orthorhombic BiAuO3 (Pbcm, #57), 300 K | r2SCAN | median free path ℓ of the phonons that carry heat: 6.9 nm | median speed of heat-carrying phonons: 1.8 km/s | median phonon scattering time for heat-carrying modes: 4.1 ps